Computed values

* substitutional fluorine impurity (F_O) in amorphous In-Ga-Zn-O of composition In:Ga:Zn = 1:4:1, at an O site originally bonded to Ga at 1.83 Å, Ga at 1.87 Å, In at 2.25 Å, Fermi level at the conduction band minimum, against ½F2 and ½O2: DD-PBE0 (remark: a learned potential made the glass; not checked against measurements; one site in one model) formation energy in charge state +1 0.28 eV, formation energy in charge state -1 0.62 eV
* diamond cubic Si, N_Si-Al_Si associate, charge -1, spin 1/2, about Cs symmetry, nucleus: Si with 3 Si at 2.33 Å, with the most spin: HSE (remark: the isotropic part lacks core polarization) ²⁹Si A-tensor principal component of least magnitude -210 MHz, ²⁹Si A-tensor principal component of second-largest magnitude -211 MHz, silicon-29 hyperfine interaction along the principal axis of strongest coupling -386 MHz
* Cu(dmap)2 adsorbed on Al-terminated θ-CuAl2(001), dmap: 1-dimethylamino-2-propoxide: rev-vdW-DF2 ZPE change on adsorption 0.03 eV, net Bader charge of the adsorbate -2.03 e, work function change upon adsorption at one adsorbate per 1.83 nm² -1.17 eV, highest harmonic wavenumber of the adsorbate 3051 cm⁻¹
* low-density amorphous InGaZnO4 (5.53 g/cm³), O atom (bonded to 2 In and 1 Ga; to 2 In and 2 Ga without the defect; 2.53 Å from the defect) at an O vacancy (charge +2; the missing O was bonded to 1 In and 2 Ga; nearest metals In at 2.1 Å, Ga at 2.6 Å, Ga at 2.6 Å, In at 3.3 Å and Zn at 3.4 Å): r²SCAN (remark: such values missed their lab check; a learned potential made the glass) ¹⁷O quadrupolar coupling constant C_Q 5.44 MHz, asymmetry parameter of the nuclear quadrupole interaction 0.74
* HI on the Co/Si-terminated (110) surface of CoSi2: rev-vdW-DF2 (remark: this method missed its lab check on binding energies; some starts fell apart, so it may be short-lived) ΔG_ads (harmonic approximation, 200 °C, 10 Pa) 0.52 eV, ΔG_ads (harmonic approximation, 300 °C, 10 Pa) 0.73 eV, ΔG_ads (harmonic approximation, 400 °C, 10 Pa) 0.94 eV
* tetragonal (P42/nmc) phase of Hf0.5Zr0.5O2 doped with La on 6.25% of cation sites, with 1.56% of the O sites vacant for charge compensation, clamped to the polar phase's (001) plane at -2% biaxial strain, in its own lowest orientation, one quasi-random Hf15Zr15La2O63 cell: r2SCAN+rVV10 effective number of nearest neighbors of O 3.4, average bond length of O 2.144 angstrom
* [YF3(OH)(H2O)2]− in water, distorted octahedral, singlet: B3LYP-D4/C-PCM with no outer waters O-H bond distance (most positive H) 0.970 angstrom, zero-point vibrational energy (ZPVE) 161.2 kJ/mol, coordination number of the Y center 6
* wurtzite-type GaN with scandium substituted on 41.7% of the cation sites, (0001) film at -1% biaxial strain, one quasi-random Ga28Sc20N48 cell, single domain: LDA (remark: not checked against measurements) e33 1.68 C m⁻², e31 -0.62 C m⁻², e15 -0.32 C m⁻², effective piezoelectric stress coefficient e31,f of a clamped film -1.66 C m⁻²